DFT results

| compound | symmetry | system | method | result |
|---|---|---|---|---|
| BaSrHfPbO6 | Pmmm | - | DFT (PBEsol) | frequency of the highest optical mode at Γ in the computed cell 762.7 cm^-1 |
| anatase HfO2 | I41/amd | Nb substituting for Hf, under -0.5% of biaxial strain in the (001) plane, 1 in 10 | TPSS | net spin magnetization integrated over the cell 0.998 Bohr magnetons; maximum site-projected spin moment 0.672 Bohr magnetons |